Calculated properties

When the reaction Hf(NMe2)4 → C8H23HfN4* + H* (by C-H scission; Hf(NMe2)4 = tetrakis(dimethylamido)hafnium) at a full inhibitor layer of FC6H4NH2 (bound by FC6H4NH2 → C6H5NF* + ½ H2; 2.7 per nm²), less one molecule per cell, on bare W(110) (1.48 nm² cell) is calculated with optB88-vdW//r2SCAN+rVV10 (remark: not checked against measurements), the apparent activation energy relative to the separated reactants is -0.78 eV, the energy barrier with respect to the adsorbed state is 0.42 eV, the ΔE‡ shift of the TS level by the inhibitor (inhibited − uninhibited, best site on each) is 2.15 eV and the adsorbed-product state energy with respect to the isolated reactants is -1.65 eV.
When the reaction O-H* + Hf(NMe2)4 → O-Hf(NMe2)3* + HNMe2 (Hf(NMe2)4 = tetrakis(dimethylamido)hafnium) at a full inhibitor layer of HCOOH (bound by HCOOH + OH* → CHO2* + H2O; 6.7 per nm²), less one molecule per cell, on amorphous HfO2 with 6.7 OH per nm² (1.19 nm² cell) is calculated with ωB97M-V//r2SCAN+rVV10 (remark: not checked against measurements; a lower path may exist; an unconfirmed saddle; one patch of a glass that a learned potential made; other bonds change too; the inhibitors move aside, over an unknown barrier), the apparent activation energy relative to the separated reactants is -1.19 eV and the energy barrier with respect to the adsorbed state is 0.18 eV.
When the reaction Mo(CO)6 → Mo(CO)5* + CO* at a full inhibitor layer of 1,2,4-triazole (bound by triazole → C2H2N3* + ½ H2; 5.6 per nm²) on TiN (100), bare (A = 1.78 nm² per cell) is calculated with rev-vdW-DF2//r2SCAN+rVV10 (remark: not checked against measurements; from a constrained structure, not a true saddle; its electronic state is in doubt), the apparent activation energy relative to the separated reactants is 4.16 eV, the energy barrier with respect to the adsorbed state is 4.70 eV and the ΔE‡ shift of the TS level by the inhibitor (inhibited − uninhibited, best site on each) is 4.73 eV.
When the reaction [C8H17O3P]H* + MoCl5 → [C8H17O3P]MoCl4* + HCl at a full inhibitor layer of octylphosphonic acid (bound by OctPO3H2 + OH* → PC8H18O3* + H2O; 4.1 per nm²), less one molecule per cell, on amorphous SiO2 with 4.1 OH per nm² (1.45 nm² cell) is calculated with r2SCAN+rVV10 (remark: not checked against measurements; from a constrained structure, not a true saddle; one patch of a glass that a learned potential made; the products lie above the transition state; the reference layer relaxed to a lower form; the slab has a lower form), the apparent activation energy relative to the separated reactants is 0.44 eV.
We ran RPBE//r2SCAN+rVV10 on the reaction Cu(dmap)2 → C10H23CuN2O2* + H* (by C-H scission; Cu(dmap)2 = bis(1-dimethylamino-2-propoxo)copper) on bare Ru(0001) (1.57 nm² cell) (remark: r2SCAN+rVV10 missed its lab check on barriers; other bonds change too) and found that its apparent activation energy relative to the separated reactants is -0.04 eV.
We ran r2SCAN+rVV10 on the reaction Hf(NMe2)4 → Hf(NMe2)3* + NMe2* (Hf(NMe2)4 = tetrakis(dimethylamido)hafnium) at a full inhibitor layer of 1,3-diisopropylimidazol-2-ylidene (bound by IiPr → IiPr*; 1.3 per nm²) on bare Cu(111) (1.48 nm² cell) (remark: not checked against measurements; an unconfirmed saddle; the inhibitors move aside, over an unknown barrier) and found that its apparent activation energy relative to the separated reactants is 1.49 eV and its energy barrier with respect to the adsorbed state is 2.40 eV.